DFT results

Formula  Space group  Functional  Result
K3Mg2CdH9  P-3m1  DFT (r2SCAN)  hole effective mass in the ab plane 0.60 mₑ; effective mass of holes in the c direction 0.62 mₑ
Na3Dy3SnSe8  R-3m  r2SCAN+rVV10  hole effective mass in the ab plane 0.55 mₑ; effective mass of holes in the c direction 4.9 mₑ
C16H16BLiO20  I-4  r2SCAN+rVV10  effective mass of holes in the c direction 32 mₑ
PrGdZn2As2O2  P4mm  DFT (r2SCAN)  hole effective mass in the ab plane 0.31 mₑ; effective mass of holes in the c direction 2.0 mₑ